DFT results

crystal  symmetry  case  theory  remark  result
tetragonal (P42/nmc) Hf0.5Zr0.5O2 with Ti on 6.25% of the cation sites  -  clamped to the polar phase's (001) plane at -2% biaxial strain, in its own lowest orientation, one quasi-random Hf15Zr15Ti2O64 cell  r²SCAN+rVV10  not checked against measurements  ε∞ (mean) 5.04
Ag(110) substrate with a pseudomorphic Re coating  -  film thickness of 2 monolayers  r²SCAN+rVV10  -  workfunction 4.89 eV; minimum first-layer–substrate Ag distance 2.98 Å; Bader charge per atom in the first layer 0.02 e; absolute value of the Hirshfeld-projected spin moment per atom, top layer 0.57 μB; surface d-band center vs. EF, top layer -0.74 eV
single Mo atom adsorbed on a pseudomorphic Ag bilayer on W(110)  -  -  r²SCAN+rVV10  a lower site may have been missed; the added element's arrangement is assumed  shortest interatomic distance to Ag at the equilibrium adsorption site (lowest in energy) 2.83 Å; height h at the preferred adsorption site, above the top atom of the clean surface 2.14 Å; Bader charge at the preferred adsorption site 0.37 e; magnitude of the adatom's Hirshfeld magnetic moment (spin only) at the lowest-energy site 4.55 μB
Ti-terminated rock-salt TiN(111) / CsCl-type RuAl(110) junction  -  from bottom to top, interface supercell of 10:6 surface cells, strain no more than 1.2%, close-packed rows 19° off those of the crystal before  r2SCAN meta-GGA  this method missed its lab check; an idealized interface  Wad (RuAl on TiN) 4.73 J m-2
gas-phase dissociative electron attachment e⁻ + GeMe(NH2) → Ge(NH2)⁻ + CH3  -  -  ωB97M-V//ωB97X-D3(BJ)  not checked against measurements  thermodynamic energy threshold E_thr at 0 K 2.59 eV
CCC on Si-terminated Mo₅Si₃(110)  -  -  optB88-vdW//rev-vdW-DF2  the same calculation in rev-vdW-DF2 missed its lab check  formation energy ΔEf with respect to gaseous CH₄ and H₂ 4.99 eV
the gas-phase dissociative ionization e⁻ + SiCl3(NHtBu) → SiCl3⁺ + NHtBu + 2 e⁻  -  -  B2GP-PLYP-D3(BJ)//ωB97X-D3(BJ)  not checked against measurements  thermodynamic energy threshold E_thr at 0 K 12.31 eV
reduced-density amorphous InGaZnO₄ (ρ = 4.75 g cm⁻³)  -  In atom (bonded to 5 O; 3.38 Å from the defect) at an O vacancy (charge 0; the missing O was bonded to 2 In and 1 Ga; nearest metals In at 1.5 Å, Ga at 1.9 Å, Zn at 3.0 Å, In at 3.1 Å and Ga at 3.4 Å)  LAK on r²SCAN geometries  such values missed their lab check, which had only other elements; a learned potential made the glass; includes a lasting rearrangement of the glass  nuclear quadrupole interaction constant C_Q(¹¹⁵In) -90 MHz
SiMe3(NMe2) adsorbed on hydroxylated bixbyite Y2O3(111), with 3.1 bridging OH per nm²  -  adsorbed as the whole molecule, 0.52 per square nanometre  HSE06-D3//r²SCAN+rVV10  not checked against measurements  adsorption energy (negative if bound) -1.10 eV
perovskite SrTiO3 with 1 Zn for Ti and 2 La for Sr in 8 formula units  -  lowest arrangement found, stress-free, space group P1  r²SCAN+rVV10  not checked against measurements  effective coordination number (ECN) of lanthanum 10.1; max. La displacement from ideal site 0.16 Å; average Ti–ligand bond length 1.946 Å; minimum bond length around Ti 1.858 Å; effective coordination number (ECN) of titanium 5.8; max. Ti displacement from ideal site 0.09 Å
clean Mo(110) surface  -  inhibitor layer of trimethoxy(propyl)silane (bound by Si(nPr)(OMe)3 → SiC5H13O2* + CH2O* + ½ H2), 1.54 nm² surface unit cell  r²SCAN+rVV10  this method missed its lab check on layers' densities and losses; its electronic state is in doubt; the first product reacted further  reaction energy per added molecule from 2 to 2.6 per nm² 0.78 eV
half-Heusler MgCuBi  -  r2SCAN-optimized geometry  LAK + Boltzmann transport with a constant relaxation time  the same calculation in r2SCAN missed its lab check on Hall coefficients for a constant mean free path  low-field Hall coefficient R0 at T = 295 K 1.15 ×10⁻¹⁰ m³/C
Rh_5 cluster adsorbed on Ag(111)  -  lowest total energy among the structures sampled, no cluster-surface reaction  RPBE  the same calculation in r2SCAN+rVV10 missed its lab check  energy gain per atom on clustering of isolated adatoms (positive if clustering is favorable) 1.20 eV; detachment energy of one atom to an isolated adatom 1.52 eV; E_form per atom (vs. bulk metal) 1.53 eV; Eb/n relative to isolated gas-phase atoms (positive = bound) 3.45 eV; dissociation energy into adsorbed 3-atom and 2-atom clusters 1.89 eV
GaAs  -  N in an interstitial position, charge 0, spin 1/2, about C2v symmetry, nucleus: As with 4 Ga at 2.47 to 2.56 Å, 3.88 Å from the atom with the most spin, mean of 2 alike  DD-PBE0 on HSE06 geometries  -  CQ(⁷⁵As) 9.36 MHz; net unpaired spin inside the atomic Voronoi polyhedron 0.011 electrons
α-quartz SiO₂(0001) with 9.7 × 10¹⁴ F atoms/cm²  -  etch step (*O)2SiF2 + H2O(g) → (*O)SiF2(OH) + *OH (H2O breaking the Si-O back bond), 1.44 nm² supercell  rev-vdW-DF2//r²SCAN+rVV10  not checked against measurements  reactant adsorption energy (negative if bound) -0.28 eV; E(product) − E(separated reactants) -0.15 eV
Ge4Se3S  P-1  interstitial Cr, an ordered alloy  HSE06 hybrid DFT  a lower state may be missing; less sure for a partly filled d or f shell; this method missed its lab check  (2+/+) level relative to the valence band maximum 0.67 eV; (2+/+) level's depth below the conduction band minimum 0.79 eV
amorphous gallium zinc oxide with an atomic Ga:Zn ratio of 1:2  -  Ga atom (neighbours O at 1.92, 1.93, 1.95 and 1.97 Å; H at 1.68 Å; nearest metal Zn at 2.96 Å; 1.68 Å from the defect) at an O vacancy holding one H (charge +1; as H on metal; the missing O was bonded to 1 Ga and 3 Zn; nearest metals Ga at 1.8 Å, Zn at 1.9 Å, Zn at 2.4 Å, Zn at 3.0 Å and Zn at 3.2 Å)  r2SCAN meta-GGA  such values missed their lab check; a learned potential made the glass  ⁷¹Ga quadrupolar coupling constant C_Q 16.0 MHz; EFG asymmetry parameter η 0.69
beta-Si₃N₄  -  substitutional Ta on the Si site, spin-polarized, total moment 0 μB at charge state -1 and 1 μB at charge state -2  r2SCAN meta-GGA  the spin is unsure  ΔQ (-1/-2) 1.98 amu^½ Å; max. atomic displacement, -1/-2 0.20 Å
gas-phase reaction LaCl2(NEtMe) → LaCl2 + NEtMe  -  -  a collision-limit estimate on CCSD(T)//PBE0-D3(BJ)  not checked against measurements  log10 of an upper bound on the high-pressure rate constant in s⁻¹ at 200 °C -21.6; log10 of an upper bound on the high-pressure rate constant in s⁻¹ at 300 °C -14.4; log10 of an upper bound on the high-pressure rate constant in s⁻¹ at 400 °C -9.4
clean germanium (001) surface with a 2×1 reconstruction  -  reaction P (adatom) + Ge (top layer) → P (top layer) + Ge (adatom) (an adatom's exchange into the top layer), surface cell area 2.56 nm²  transition-state theory on RPBE//r²SCAN+rVV10  not checked against measurements  log10 k (k in s⁻¹) at 300 °C 7.9; log10 k (k in s⁻¹) at 400 °C 8.7; log10 k (k in s⁻¹) at 500 °C 9.2
dimerized Si(100) slab (2×1 reconstruction, one terminal H per dimer atom)  -  gain peak (mostly the antisymmetric C-H stretch of CH2 bonded to C and Si) in the infrared difference spectrum (after less before, reacting groups only, field normal to the surface, 20 cm-1 line width) of the step Si-H* + Si(nPr)Cl3 → Si-Si(nPr)Cl2* + HCl, 1.2 nm² supercell  r²SCAN+rVV10  not checked against measurements; this method's intensities are noisy on Si and Ge, and weak ones by twofold or more; the product may have lower forms  gain in integrated IR intensity per cell, taken as that of one line of matching height 1.3 km/mol
CrB-type ScSi  Cmcm  Fuchs–Sondheimer p = 0, no grain-boundary scattering, averaged over orientations  r²SCAN + a Boltzmann size-effect model  not checked against measurements; its bulk resistivity comes from a calculation that missed its lab check  ρ(295 K) of a square wire, w = h = 5 nm 88.6 micro-ohm cm; ρ(295 K) of a square wire, w = h = 10 nm 58.1 micro-ohm cm; ρ(295 K) of a square wire, w = h = 20 nm 42.8 micro-ohm cm; ρ(295 K) of a square wire, w = h = 50 nm 34.1 micro-ohm cm
P_Ru substitution at the Σ3 (112)[11̄0] STGB in CsCl-type RuAl  -  GB solute coverage = 4.59 atoms nm⁻²  r2SCAN meta-GGA  the solute changed the boundary's structure  shortest P–Ru interatomic distance 2.30 Å; shortest P–Al interatomic distance 2.65 Å; additional expansion perpendicular to the boundary plane vs. the clean boundary 0.09 Å
N_Cl in free-standing monolayer β-ZrNCl  -  -  r²SCAN+rVV10+SOC  one charge is never the lowest in HSE06 (negative U); such values missed their lab check  (0/-) level relative to the valence band maximum 1.75 eV; (0/-) level's depth below the conduction band minimum 0.44 eV; Fermi-level position of the 0/-1 charge-state transition, with the vacuum level as zero -5.20 eV; (-/2-) level relative to the valence band maximum 1.34 eV; (-/2-) level's depth below the conduction band minimum 0.86 eV; Fermi-level position of the -1/-2 charge-state transition, with the vacuum level as zero -5.61 eV